DFT results

| Crystal | Case | Method | Remark | Adsorption energy before reaction, E(adsorbed) − E(separated) [eV] | Reaction energy relative to the separated reactants, product at the best site found [eV] |
|---|---|---|---|---|---|
| (001)-(2×1) surface of Si0.5Ge0.5 strained to silicon (−2.0%), hydrogen-terminated away from the reaction site | reaction Ge2H6(g) → GeH3* + GeH3* (dissociative adsorption; GeH3 goes to the Si atom and GeH3 to the Ge atom) at the two atoms of one dimer (bare Si and bare Ge), 2.36 nm² cell | RPBE//r²SCAN+rVV10 | not checked against measurements; one random arrangement of the alloy | 0.20 | -1.41 |